First-principles data

Q: What does DFT-r2SCAN give for MgZn2-type Mg2Yb?
A: The D(E) averaged from about 0.4 eV below to about 0.4 eV above E_F is 0.612 states/eV per atom.

Task: estimate the revPBE result for VO2 in P42nm (remark: not the ground state).
Answer: D(E) averaged from about 0.4 eV below to about 0.4 eV above E_F 0.600 states/eV per atom and largest atomic spin magnetic moment 0.841 Bohr magnetons